First-principles data

Ti3Cu2 (I4/mmm) / PET-OMat-S (machine-learned potential) / formation energy -0.1 eV/atom
ordered CuSn0.5Ge0.5P2 (I-4, No. 82) / WC (remark: doubtful: it includes the strain energy of another functional's geometry) / formation energy 0.0 eV/atom